Task: estimate the rev-vdW-DF2//r2SCAN+rVV10 result for the ligand transfer O* + Hhfac → O-H* + hfac*, which hands hfac to a top Co atom (originally bonded to 5 O) on clean CoO(100) (1.42 nm² cell) (remark: not checked against measurements; a structure isn't fully relaxed).
Answer: reaction energy (from the separated reactants to the product) -1.52 eV

Task: estimate the optB88-vdW//r2SCAN+rVV10 result for the reaction Mo(cht)(CO)3 → C10H7MoO3* + H* (by C-H scission; Mo(cht)(CO)3 = tricarbonyl(cycloheptatriene)molybdenum) on bare C54-TiSi2(001) (1.57 nm² cell) (remark: not checked against measurements; other bonds change too; the slab has a lower form).
Answer: reaction energy (from the separated reactants to the adsorbed products) -2.11 eV

Q: What does optB88-vdW//rev-vdW-DF2 give for Me-amd* + N<sub>2</sub>H<sub>4</sub>* → HMe-amd* + NH<sub>2</sub>NH* on the Ru(10-15) surface (HMe-amd: N,N'-dimethylacetamidine, Me-amd: N,N'-dimethylacetamidinate) (remark: not checked against measurements)?
A: The reaction energy (each species adsorbed separately) is -0.07 eV.

Task: estimate the optB88-vdW//r2SCAN+rVV10 result for the reaction [C7H18NO2Si]* + Ru(tmm)(CO)3 → [C7H18NO2Si]Ru(tmm)(CO)2* + CO (Ru(tmm)(CO)3 = tricarbonyl(trimethylenemethane)ruthenium) at a full inhibitor layer of (3-aminopropyl)triethoxysilane (bound by APTES + H* → SiC7H18NO2* + C2H6O; 1.4 per nm²), less one molecule per cell, on amorphous SiO2 with 4.1 OH per nm² (1.45 nm² cell) (remark: not checked against measurements; one patch of a glass that a learned potential made; the slab has a lower form).
Answer: reaction energy (from the separated reactants to the adsorbed products) 0.20 eV and reaction energy (from the separated reactants to the separated products) 0.52 eV

Q: What does RPBE//r2SCAN+rVV10 give for the ligand transfer F* + Al(CH3)3 → CH3* + AlF(CH3)2, which hands CH3 to a top La atom (originally bonded to 9 F) on (0001) facet of LaF<sub>3</sub> (1.33 nm² cell) (remark: not checked against measurements; the ligand ends on another atom)?
A: The reaction energy (from the separated reactants to the separated products) is 1.03 eV and the desorption energy of the gaseous product is 0.19 eV.

Task: estimate the optB88-vdW//rev-vdW-DF2 result for the reaction Mo(CH2CHCH2)Cp(CO)2* + O* → Mo(CH2CHCH2)(CO)2* + cyclo[CH(O)CHCHCHCH]* on Mo(110) (remark: this method puts whole depositions too far uphill).
Answer: reaction energy (each species adsorbed separately) 1.16 eV

Task: estimate the optB88-vdW//rev-vdW-DF2 result for the surface reaction between Al(CH₃)₃* and RhCl(PF₃)₂* giving Al(CH₃)₃Cl* and Rh(PF₃)₂* on rhodium (111) (remark: this method puts whole depositions too far uphill; a pose with a barely broken bond is lower).
Answer: reaction energy (each species adsorbed separately) 1.09 eV

Task: estimate the optB88-vdW//r2SCAN+rVV10 result for the reaction HfCp2Me2 → Hf(C5H5)2Me* + Me* (HfCp2Me2 = bis(cyclopentadienyl)dimethylhafnium) at a full inhibitor layer of trimethoxy(propyl)silane (bound by Si(nPr)(OMe)3 → SiC5H13O2* + CH2O* + ½ H2; 2.0 per nm²), less one molecule per cell, on clean W(110) surface (1.48 nm² cell) (remark: not checked against measurements; the reference layer relaxed to a lower form).
Answer: reaction energy (from the separated reactants to the adsorbed products) -0.66 eV

Q: What does optB88-vdW//rev-vdW-DF2 give for SiCl<sub>3</sub>N(C(CH<sub>3</sub>)(NCH<sub>3</sub>))(CH<sub>3</sub>)(a) fragmentation to SiCl<sub>2</sub>N(C(CH<sub>3</sub>)(NCH<sub>3</sub>))(CH<sub>3</sub>)(a) + Cl(a) on (111)-oriented CoSi<sub>2</sub> with a terminating layer of Si (remark: not checked against measurements; a lower, chelated state may have been missed)?
A: The reaction energy (each species adsorbed separately) is -1.47 eV.

Task: estimate the optB88-vdW//rev-vdW-DF2 result for the reaction TiI4* + AlCl3* → AlCl3I* + TiI3* on Al-terminated Al3Ti(110) (remark: this method puts whole depositions too far uphill).
Answer: reaction energy (each species adsorbed separately) 0.65 eV

Task: estimate the r2SCAN+rVV10 result for the reaction BH2* + H* → BH* + H2(g) (elimination from an adsorbed fragment; the group's H leaves with the other site's H) at two neighbouring rebonded atoms at a step's foot (Si-BH2 and Si-H) on otherwise H-saturated Si(001)(2×1) containing rebonded SB steps (4.73 nm² cell) (remark: not checked against measurements; the initial surface has a lower form; the surface rearranged as it relaxed).
Answer: reaction energy (to the separated products, at the best site found) 0.86 eV

Q: What does optB88-vdW//rev-vdW-DF2 give for CH<sub>3</sub>CHC* → CH<sub>2</sub>CHC* + H* on the Si-terminated NiSi<sub>2</sub>(111) surface (remark: not checked against measurements)?
A: The reaction energy (each species adsorbed separately) is 0.07 eV.

Task: estimate the r2SCAN+rVV10//rev-vdW-DF2 result for the elementary step BHF* + * → BH* + F* on Ir(211) (remark: not checked against measurements).
Answer: reaction energy (each species adsorbed separately) -0.40 eV

Task: estimate the RPBE//r2SCAN+rVV10 result for the reaction Si (second layer) + Ge (top layer) → Si (top layer) + Ge (second layer) (direct exchange between the top two layers; the two bonded atoms swap places directly, with no adatom or vacancy to help) on H-covered Ge(001)-2×1 (2.56 nm² cell) (remark: not checked against measurements).
Answer: reaction energy -0.12 eV

Task: estimate the rev-vdW-DF2 result for the reaction HCl* → Cl* + H* on Al-terminated θ-CuAl2(001) precovered with 9.6 Cl per nm² (1.46 nm² cell) (remark: not checked against measurements; the surface itself rearranges; an adsorbed state may be short-lived; the layer has a lower arrangement that the search missed; may include a further rebuilding of the surface).
Answer: reaction energy (each species adsorbed separately) -0.98 eV

Task: estimate the r2SCAN+rVV10//rev-vdW-DF2 result for CH<sub>3</sub>F* → CH<sub>3</sub>* + F* on the Si-terminated Mo<sub>3</sub>Si(110) surface (remark: not checked against measurements).
Answer: reaction energy (each species adsorbed separately) -1.87 eV